Calculated properties

## silanol-terminated SiO$_{2}$(101) in the α-cristobalite structure, α$_{OH}$ = 4.9 OH/nm² (single silanols only), reaction O-Hf(C5H5)(NMe2)2* + H2O2 → O-Hf(C5H5)(NMe2)(OOH)* + HNMe2 (co-reactant's ligand exchange; following O-H* + HfCp(NMe2)3 → O-Hf(C5H5)(NMe2)2* + HNMe2; the grafted Hf is bonded to one O of the surface), periodic surface cell, 1.63 nm²
r2SCAN+rVV10 results
remark: not checked against measurements
adsorption energy prior to reaction, negative for binding: -0.81 eV
reaction energy from separated reactants to separated products: -0.59 eV
energy change from the separated reactants to the separated products, at the energetically preferred site found: -0.96 eV
energy of the adsorbed products relative to the separated reactants, before desorption: -1.28 eV
E$_{des}$ (product): 0.70 eV

## Si(100)-(2×1), with one Br on each dimer atom, etch step (*Si)2(*SiBr)SiBr + HBr(g) → (*Si)2SiBr2 + *SiHBr (HBr breaking the Si-Si dimer bond), 1.18 nm² cell
rev-vdW-DF2//r2SCAN+rVV10 results
remark: not checked against measurements
pre-reaction adsorption energy, negative for a bound state: -0.17 eV
energy of reaction, separated reactants to product: 0.52 eV